Calculated properties

We ran r²SCAN+rVV10 on monoclinic La₆SiSe₂S₃ [C2/m] and found that its elastic constant C11 is 175 GPa, its elastic constant C12 is 26.0 GPa, its elastic constant C13 is 30.2 GPa, its elastic constant C22 is 131 GPa, its elastic constant C23 is 75.7 GPa and its elastic constant C33 is 123 GPa.